Calculated properties

Q: What does DFT-r2SCAN give for Ru diffusion in bulk fcc Ir (remark: this method missed its lab check; not relaxed in its magnetic state)?
A: The migration barrier of the pair of substitutional Ru and a vacancy on Ir sites is 2.76 eV.